First-principles data

r2SCAN run on Hf4AsN4Te (P63/mmc), (0001) surface finished: work function = 5.42 eV
r2SCAN run on MgBaSb (P4/nmm), (112)-oriented surface finished: work function = 2.57 eV
r2SCAN run on TaAl3N4 (P6_3/mmc), (10-10)-oriented surface finished: work function = 3.20 eV
r2SCAN run on tetragonal Cr2B, (101)-oriented surface, NM calculation finished: work function = 4.25 eV [experiment: Cr2B (Fddd): work function = 2.46 eV (extrapolated to 0 K from linear high-temperature dependence)]